Simulation summary

low-density amorphous structure of InGaZnO4 at 5.24 grams per cubic centimetre, In atom (bonded to 4 O and 1 H; to 4 O without the defect; 1.92 Å from the defect) at interstitial H (charge -1; as H on metal; nearest metals In at 1.8 Å, In at 1.9 Å, Zn at 2.6 Å, Ga at 2.8 Å and In at 3.4 Å) / LAK on r2SCAN geometries (remark: such values missed their lab check, which had only other elements; a learned potential made the glass; usually not the lowest form at this charge; includes a lasting rearrangement of the glass) / C_Q (e²qQ/h) of ¹¹⁵In 205 MHz